clean TiN(100), bis(cyclopentadienyl)ruthenium adsorbed on a full inhibitor layer of bis(dimethylamino)dimethylsilane (bound by SiMe2(NMe2)2 → SiC4H12N* + C2H6N*; 1.1 per nm²), 1.78 nm² cell / r2SCAN+rVV10 (remark: its electronic state is in doubt) / closest approach of the molecule's H to any surface Ti atom: 3.29 angstrom / elevation of the precursor's Ru above the highest non-hydrogen atom of the undisturbed layer: 2.8 angstrom / Bader net charge of the adsorbate: -0.01 e
amorphous TiO2 surface with an OH density of 4.1 nm⁻², H2 adsorbed on a full inhibitor layer of acetylacetone (enol) (bound by Hacac + OH* → C5H7O2* + H2O; 2.0 per nm²), 1.46 nm² cell / r2SCAN+rVV10 (remark: one patch of a glass that a learned potential made) / closest approach of the molecule's H to any surface Ti atom: 3.17 angstrom / Bader net charge of the adsorbate: 0.00 e